{"formula": "glassy InGaZnO₄", "case": "H atom (neighbours Ga at 1.70 Å (which has 4 O), In at 2.00 Å (4 O); nearest O at 2.57 and 2.75 Å) at an O vacancy holding one H (charge +1; as H on metal; the missing O was bonded to 2 In and 1 Ga; nearest metals Ga at 1.9 Å, In at 2.1 Å, In at 2.7 Å, In at 3.5 Å and In at 3.6 Å)", "xc": "r2SCAN", "remark": "such values missed their lab check, which had only other elements; a learned potential made the glass", "²H QCC (C_Q) [MHz]": 0.043, "electric field gradient asymmetry parameter": 0.69}
{"formula": "normal-density amorphous SiO₂ generated by bond switching", "case": "reaction Si-O + H2O → Si-OH + H-O of one molecule with one Si-O bond, one bond selected for low E_product, r = 1.64 Å, θ(Si–O–Si) = 143°, nearest neighbors of attacked Si: 4 O, of leaving O: 2 Si", "xc": "rev-vdW-DF2 on r²SCAN+rVV10 geometries", "remark": "barely checked against measurements; the glass is a bond-switching model; probably about 0.2 eV too low, to judge by coupled cluster on molecules", "transition-state energy relative to the gas-phase molecule and pristine glass [eV]": 0.77, "activation energy relative to the molecule's lowest-energy state next to the bond [eV]": 0.95}